Simulation summary

According to r2SCAN meta-GGA, rhombohedral Sr2RhPt3 (R-3m, #166) has an elastic constant (C11) of 218 GPa, an elastic constant (C12) of 90.6 GPa, an elastic constant (C13) of 84.4 GPa, an elastic constant (C33) of 219 GPa, an elastic constant (C44) of 55.6 GPa and an elastic constant (C14) of 9.8 GPa.